Calculated properties

- MgZnHf2O6 in R3, neutral magnesium vacancy defect, relative to the pure elements, supercell of 40 atoms: DFT (PBE) defect formation enthalpy ΔH_f 7.87 eV
- ReSTe in I-4m2, neutral Re interstitial, 24-atom cell, from the pure elements: revPBE (remark: doubtful: it includes the strain energy of another functional's geometry) defect formation enthalpy ΔH_f 4.82 eV
- Rb in Im-3m, neutral Rb vacancy, 32-atom cell, from the pure elements: WC (remark: doubtful: it includes the strain energy of another functional's geometry) defect formation enthalpy ΔH_f 0.75 eV; vs measured: Rb (Im-3m): vacancy formation energy = 0.27 eV
- Sr2TiRuO6 in P4/mmm, neutral oxygen vacancy defect (next to 2 Ti), relative to the pure elements, supercell of 30 atoms: MACE-MPA-0 (machine-learned potential) defect formation enthalpy ΔH_f 3.69 eV
- WSTe in P3m1, neutral W vacancy (site 1 of 4), 36-atom cell, from the pure elements: PET-OMAD-S (machine-learned potential) (remark: doubtful: it includes the strain energy of another functional's geometry) defect formation enthalpy ΔH_f 1.61 eV
- Cu2SnBi in P-6m2, neutral bismuth-on-tin antisite defect, relative to the pure elements, supercell of 32 atoms: DFT (PBEsol) defect formation enthalpy ΔH_f 0.18 eV
- Co3NiSi8 in Pmmm, neutral silicon vacancy defect (next to 3 Co, 1 Ni and 6 Si), relative to the pure elements, supercell of 24 atoms: revPBE (remark: doubtful: it includes the strain energy of another functional's geometry) defect formation enthalpy ΔH_f 1.88 eV
- In4O3Te3 in P1, neutral indium vacancy defect (site 3 of 4), relative to the pure elements, supercell of 30 atoms: r2SCAN meta-GGA defect formation enthalpy ΔH_f 2.70 eV